We ran harmonic transition-state theory on rev-vdW-DF2 on H2O(ads) → OH(ads) + H(ads) on Mo(321) at a Cl precoverage of 7.2 nm⁻² (slab area 1.11 × 10⁻¹⁴ cm² per cell) (remark: this method missed its lab check on clean surfaces' barriers; any barrier to entering the layer is left out) and found that its log10 γ (reaction probability per gas-phase collision with the surface, no blocking by the layer, 300 °C) is 0.0.

We ran harmonic transition-state theory on RPBE//rev-vdW-DF2 on BH2N(C(CH3)(NCH3))(CH3)* → Me-amd* + BH2* on the Ru(10-11) surface (Me-amd: N,N'-dimethylacetamidinate) and found that its reactive sticking coefficient at 300 °C (log10) is -1.2.